formula, symmetry, system, method, remark, result
c-BN, -, "vacancy–Mg defect pair (V_N–Mg_B), in its lowest form at each charge", DFT-r2SCAN, not checked against measurements, "(1-/0) level relative to the valence band maximum 3.95 eV; dε(0/-1)/dP, referenced to the VBM 2 meV/GPa; d[EC − ε(0/-1)]/dP 1 meV/GPa"
rutile SnO₂, #136, "Sn-site Hg (Hg_Sn), in its lowest form at each charge", DD-r²SCAN, not checked against measurements, "(1-/0) level relative to the valence band maximum 2.19 eV; dε(0/-1)/dP, referenced to the VBM 19 meV/GPa; d[EC − ε(0/-1)]/dP 34 meV/GPa"
cubic ordered AlSb₀.₁₂₅As₀.₈₇₅, #216, "Al-site Au (Au_Al), an ordered alloy, on the 16e site with 3 As + 1 Sb neighbours at a mean 2.49 Å", r²SCAN with HSE06 band edges, "spin-orbit coupling matters here, and is left out; less sure for a partly filled d or f shell; a charge may not be stable", (2-/1-) level relative to the valence band maximum 1.55 eV; (2-/1-) level's depth below the conduction band minimum 0.10 eV
cubic ordered Ga₀.₂₅Al₀.₇₅P, #215, "Ga-site Cr (Cr_Ga), an ordered alloy", r²SCAN with HSE06 band edges, less sure for a partly filled d or f shell; this method missed its lab check, (0/1+) level relative to the valence band maximum 0.71 eV; (0/1+) level's depth below the conduction band minimum 1.59 eV; (1-/0) level relative to the valence band maximum 1.52 eV; (1-/0) level's depth below the conduction band minimum 0.79 eV
wurtzite GaN, -, "Sn–S defect pair (Sn_Ga–S_N), net spin 0 μB at charge +2 and 1 μB at charge +1, in a metastable form at charge +2", DFT-r2SCAN, the pair isn't bound at some charges; this method missed its lab check, (1+/2+) level relative to the valence band maximum 2.34 eV; (1+/2+) level's depth below the conduction band minimum 0.03 eV
cubic ordered In₀.₂₅Al₀.₇₅As, #215, "Na in an interstitial position (Naᵢ), an ordered alloy", HSE06 + a hydrogenic model with r²SCAN's band mass, a lower state may be missing; this method missed its lab check, (0/1+) level relative to the valence band maximum 2.10 eV; (0/1+) level's depth below the conduction band minimum 0.06 eV
4H-SiC, -, "vacancy–O defect pair (V_C–O_C), on the hexagonal site of C and the quasi-cubic site of C, net spin 1 μB at charge +1 and 0 μB at charge 0", DFT-r2SCAN, this method missed its lab check, (0/1+) level relative to the valence band maximum 1.32 eV; (0/1+) level's depth below the conduction band minimum 1.29 eV
Fe_Zr point defect in suspended monolayer 1T-ZrS₂, -, -, rev-vdW-DF2, one charge is never the lowest in HSE06 (negative U); such values missed their lab check, (0/1+) level relative to the valence band maximum 0.27 eV; (0/1+) level's depth below the conduction band minimum 0.87 eV; ε(+1/0) − E_vac -6.33 eV; (1-/0) level relative to the valence band maximum 0.70 eV; (1-/0) level's depth below the conduction band minimum 0.44 eV; ε(0/-1) − E_vac -5.90 eV